{"compound": "the transition state of the gas-phase oxidative addition TaHCp2 + N2H4 → TaH(NH2)2Cp2", "system": "triplet path, step 2 of 2", "method": "ωB97X-D3(BJ)", "interatomic distance for the N–N bond that undergoes cleavage [Å]": 1.72, "Mayer BO for the N-N bond that undergoes cleavage": 0.58, "Ta···N separation for the shorter bond made in the reaction [Å]": 2.16, "Mayer bond order of the shorter Ta-N bond formed in the reaction": 0.68, "Ta–N bond length (longer bond formed by the reaction) [Å]": 2.23, "MBO of the longer Ta–N bond formed by the reaction": 0.60}